{"compound": "Pt₅ZnAl₂", "space_group": "#65", "method": "RPBE", "remark": "on (221)", "Cdl (RPBE) [μF/cm²]": 17.9, "RPBE potential of zero charge U_PZC [V]": 0.18}
{"compound": "Mo2Ni3Si", "space_group": "P63/mmc", "system": "(0001) surface", "method": "r²SCAN", "surface energy σ [J m⁻²]": 2.85}
{"compound": "V₂Ru₃Si", "space_group": "#65", "system": "(100) slab", "method": "r²SCAN", "E_vac − EF [eV]": 4.56}
{"compound": "CrB-type niobium monoboride", "method": "r²SCAN", "surface energy of the easiest face's energetically favored termination at the upper limit of the B chemical potential [J m⁻²]": 3.47, "work function of the most stable termination of the lowest-energy surface in the B-rich limit [eV]": 3.95}
{"compound": "CuGa₃As₂Te₂", "space_group": "#115", "system": "(001) slab", "method": "the study of adsorption in HSE06+D4 (starting from r²SCAN's structures)", "adsorption energy of carbon from HSE06 with the D4 dispersion correction [eV]": 4.44}
{"compound": "Y₇Ru₂Te₂", "space_group": "#44", "method": "r²SCAN", "B0 [GPa]": 65}
{"compound": "MgSiAsP", "space_group": "#24", "method": "r²SCAN", "net magnetic moment μ [Bohr magnetons per atom]": 0.00}
{"compound": "Nd3Pt2", "space_group": "R-3", "method": "r²SCAN+rVV10", "remark": "4f moments left out", "net magnetic moment μ [Bohr magnetons per atom]": 0.00}
{"compound": "α-zinc diphosphide", "method": "r²SCAN+rVV10", "density [g/cm^3]": 3.62, "E_compound − E_competing phases [meV per atom]": -108, "E_coh per atom [eV per atom]": 3.24, "measured": "density = 3.51 g/cm³ (tetragonal)"}
{"compound": "ZrGa₂₆As₂₇", "space_group": "#216", "method": "r²SCAN", "mean atomic volume [A^3/atom]": 23.0}
{"compound": "Mg2SnGeN4", "space_group": "Pmn21", "system": "start: r²SCAN", "method": "G₀W₀@r²SCAN", "smallest direct quasiparticle gap from G0W0 on top of r2SCAN [eV]": 3.08, "smallest vertical gap minus band gap by single-shot GW on r2SCAN orbitals [eV]": 0.00}
{"compound": "SrP₂", "space_group": "#14", "system": "(010) slab", "method": "PET-MAD", "MLIP molecular adsorption energy of H₂ (MLIP-relaxed structures) [eV]": -0.09}
{"compound": "Zr₃Cu₄Ge₆", "space_group": "#139", "method": "revTPSS", "mean atomic volume [A^3/atom]": 15.7}
{"compound": "La₃Rh₇Pd₂", "space_group": "#166", "method": "r²SCAN", "mean atomic volume [A^3/atom]": 18.2}
{"compound": "thallium gallium selenide (TlGaSe₂)", "space_group": "#140", "method": "G0W0 with the Wannier-Mott model (from r²SCAN)", "remark": "with the binding by the Wannier-Mott model", "computed optical bandgap at the G0W0/BSE level [eV]": 1.42, "lowest direct exciton energy (G0W0+BSE) [eV]": 1.42, "measured": "TlGaSe2 (C2/c): band gap = 1.93 eV (indirect)"}
{"compound": "Nb2V2C3", "space_group": "C2/m", "system": "interstitial Br", "method": "r²SCAN", "binding energy of an extra bromine atom to the host lattice [eV]": -4.50, "relaxation volume of one Br interstitial [Å3]": 21.2, "net spin moment change of the simulation cell after inserting one bromine atom [μB]": 0.00}
{"compound": "CaAu₂Si", "space_group": "#62", "system": "(301) slab", "method": "r²SCAN", "surface energy σ [J m⁻²]": 0.84}
{"compound": "BiIn₄Te₃", "space_group": "#139", "method": "r²SCAN+rVV10", "density [g/cm^3]": 7.33, "E_compound − E_competing phases [meV per atom]": 27, "E_coh per atom [eV per atom]": 2.87, "electronic density of states at the Fermi level N(EF) [per eV per atom]": 0.35}
{"compound": "LaMg₃Ag₂", "space_group": "#191", "method": "r²SCAN+rVV10", "density [g/cm^3]": 5.15, "E_compound − E_competing phases [meV per atom]": 0, "E_coh per atom [eV per atom]": 2.88, "electronic density of states at the Fermi level N(EF) [per eV per atom]": 0.63}
{"compound": "HgGeTe", "space_group": "#62", "method": "r²SCAN+rVV10", "mean atomic volume [A^3/atom]": 30.2}
{"compound": "Sc₄Pt₃Zn", "space_group": "#166", "method": "r²SCAN", "density [g/cm^3]": 9.65, "E_compound − E_competing phases [meV per atom]": 8, "E_coh per atom [eV per atom]": 5.43, "electronic density of states at the Fermi level N(EF) [per eV per atom]": 0.60}
{"compound": "Sc₂SiTe", "space_group": "#166", "method": "r²SCAN+rVV10, from the elastic constants", "polycrystalline longitudinal sound velocity [km/s]": 5.49, "shear-wave speed in the polycrystal [km/s]": 3.19, "Debye temperature (TD) derived from the elastic tensor [K]": 366}
{"compound": "K₃AuTe", "space_group": "#63", "method": "r²SCAN", "B0 [GPa]": 14}
{"compound": "Ca5CePd6", "space_group": "Amm2", "method": "r²SCAN", "remark": "the magnetic order is undecided", "net magnetic moment μ [Bohr magnetons per atom]": 0.09}
{"compound": "Cs₂K₇", "space_group": "#166", "method": "r²SCAN", "G-modulus [GPa]": 1, "elastic modulus [GPa]": 3}
{"compound": "La₃BiO₆", "space_group": "#63", "method": "G₀W₀@r²SCAN (with r²SCAN's spin-orbit coupling added)", "computed min. direct gap (G0W0, incl. SOC) [eV]": 4.69, "computed offset of the smallest direct gap above the band gap in G0W0 with SOC [eV]": 0.00}
{"compound": "Ba₂Ge", "space_group": "#62", "system": "(011) slab", "method": "r²SCAN", "surface energy σ [J m⁻²]": 0.49}
{"compound": "LaNiBN", "space_group": "#129", "system": "(110) slab, NSP calculation", "method": "r²SCAN", "surface energy σ [J m⁻²]": 1.17}
{"compound": "K3InSb2", "space_group": "Ibam", "system": "(010) surface", "method": "r²SCAN+rVV10", "surface energy σ [J m⁻²]": 0.24}
{"compound": "Ir₂Pd", "space_group": "#164", "method": "r²SCAN", "rms electron velocity at the Fermi level [10⁵ m/s]": 5.22, "unscreened plasma frequency along a [eV]": 8.13, "b-axis plasma frequency [eV]": 8.13, "plasma frequency ωp along c [eV]": 7.22}
{"compound": "MgCd₂Se₃", "space_group": "#36", "method": "r²SCAN", "mean atomic volume [A^3/atom]": 28.0}
{"compound": "dicadmium stannate (Cd₂SnO₄)", "space_group": "#148", "method": "r²SCAN", "B0 [GPa]": 107}